Calculated properties

GGA-PBEsol run on tetragonal Y:HfO2 (space group P42/nmc) with 6.25% Y on the cation sublattice, 1.56% compensating vacancies on the O sublattice and sequential dopant filling of adjacent cation layers perpendicular to the polar phase's c axis, stress-free, Hf30Y2O63 cell (remark: not checked against measurements; the cell is held, and may deform if free) finished: mean high-frequency relative permittivity = 5.11